Calculated properties

Task: estimate the HSE06 hybrid DFT result for Au$_{2}$InNi (P4/mmm).
Answer: bulk modulus B$_{0}$ 129 GPa